r2SCAN gives a (100) slab of VGa3 (I4/mmm, tetragonal) (d_slab = 5.5 Å) (remark: doubtful: the cell may not be fully relaxed) a work function of 4.60 eV.
LDA predicts that a (110) slab of TiMo2 (I4/mmm, tetragonal) (d_slab = 4.4 Å) has a work function of 4.91 eV.
r2SCAN gives the (001) surface of WMo2O6 (P42/mnm) (12.1 Å film) a work function of 3.47 eV.
HSE06 predicts that a (001) slab of BaNiGa2 (Cmcm, orthorhombic) (d_slab = 7.1 Å) has a work function of 3.27 eV.
HISS predicts that a (101) slab of Nb5AlSn2 (I4/mcm, tetragonal) (d_slab = 6.9 Å) has a work function of 4.02 eV.
rev-vdW-DF2 gives a (0001) slab of Rh (R-3m, rhombohedral) (d_slab = 13.1 Å) a work function of 5.45 eV. Experiment gives Rh (phase not stated) a work function of 4.8 eV (Richardson constant also fitted, thermionic emission).
HSE06 gives a (100) slab of RuB (Immm, orthorhombic) (d_slab = 7.2 Å) a work function of 4.84 eV.
LDA gives the (010) surface of PtPdTe2Se2 (P21/c) (9.8 Å film) a work function of 5.12 eV.
HSEsol gives a (101) slab of LaTiSb2 (P4/nmm, tetragonal) (d_slab = 11.9 Å) a work function of 4.11 eV.
r2SCAN predicts that the (10-10) surface of NiAs-type AlP (P63/mmc) (12.4 Å film) has a work function of 5.86 eV.
r²SCAN+SOC gives the (10-10) surface of MgLaCu2 (P63/mmc) (4.0 Å film) a work function of 2.86 eV.
HISS predicts that a (010) slab of TiWNi2Si2 (P2_1/m, monoclinic) (d_slab = 7.2 Å) has a work function of 4.71 eV.
r²SCAN+rVV10 predicts that a sheet of TiSTe (P2/m) (4 layers) has a work function of 5.21 eV.
r²SCAN+rVV10 gives a (11-20) slab of Ti2CSb (R-3m, rhombohedral) (d_slab = 9.6 Å) a work function of 4.09 eV.
HSE06 gives a slab cut parallel to the (001) plane of CuSn2 (≈12 Å thick, Sn → Sb substitution at the outermost Sn sites) (remark: doubtful) a work function of 4.56 eV.
r2SCAN gives a (11-20) slab of KTl (P6_3/mmc, hexagonal) (d_slab = 10.7 Å) a work function of 2.46 eV.
PBEsol predicts that a (100) slab of Np2Ni2In (P4/mbm, tetragonal) (d_slab = 10.5 Å) (remark: not the ground state) has a work function of 3.22 eV.
PBEsol gives the (11-20) surface of CaMgAu2 (R-3m) (4.7 Å film) (remark: doubtful) a work function of 2.98 eV.
HSE06 gives a (110) slab of Zn3Al (P4/mmm, tetragonal) (d_slab = 9.8 Å) (remark: doubtful) a work function of 4.49 eV.
r2SCAN gives a (010) film of WIrCo2 (about 9 Å thick ({10-10} on the underlying hexagonal axes), with Ni for the outermost Ir) (remark: doubtful) a work function of 4.71 eV.
HISS gives a slab cut parallel to the (101) plane of Ta5W4Zn (roughly 13 Å in thickness, a {510} face of the cubic parent, outermost tantalum substituted with niobium) a work function of 3.90 eV.
N12-SX gives a (11-20) slab of BaSrPdGa (R3m, rhombohedral) (d_slab = 8.9 Å) a work function of 2.60 eV.
PBEsol gives a (001) slab of Au6Cu5In (P2/m, monoclinic) (d_slab = 13.3 Å) a work function of 5.08 eV.
r2SCAN predicts that a (010) slab of TaNiGe (Pnma, orthorhombic) (d_slab = 7.5 Å) has a work function of 4.71 eV.
PBEsol predicts that a (11-20) slab of AlB2-type TbB2 (d_slab = 8.0 Å) has a work function of 2.88 eV.
LDA predicts that the (001) surface of Cr (Pm-3n) (6.2 Å film) has a work function of 5.01 eV. As measured, Cr (Im-3m) has a work function of 4.5 eV (in vacuum).
TM predicts that a slab cut parallel to the (100) plane of PdPb2 (≈14 Å thick, Pb → Sn substitution at the outermost Pb sites) has a work function of 4.26 eV.
r²SCAN+SOC gives the (101) surface of CaLa4Y (P4/mmm) (10.7 Å film) a work function of 2.86 eV.
HISS gives a (11-20) slab of BaYPd2Ga2 (P-3m1, trigonal) (d_slab = 6.8 Å) a work function of 3.16 eV.
PBEsol gives a slab cut parallel to the (100) plane of Zn2In3 (≈11 Å thick, In → Mg substitution at the outermost In sites) (remark: doubtful) a work function of 3.94 eV.
HSE06 predicts that the (001) surface of Pt2Cu (Pnma) (12.2 Å film) has a work function of 5.08 eV.
WC predicts that a (001) slab of Sr8Ag (I4/mmm, tetragonal) (d_slab = 4.4 Å) (remark: doubtful) has a work function of 1.35 eV.